GaAl2N3 (Cm), ordered Cm structure with 50% unlike-atom pairs
functional: PBE+D3
remark: doubtful: it includes the strain energy of another functional's geometry
energy relative to the Cm order with 44% unlike pairs: -3.946 meV/atom

MgZn2O3 (Cm), ordered Cm structure with 39% unlike-atom pairs
functional: SevenNet-l3i5+D3(BJ) (machine-learned potential)
energy relative to the Cm order with 44% unlike pairs: 0.474 meV/atom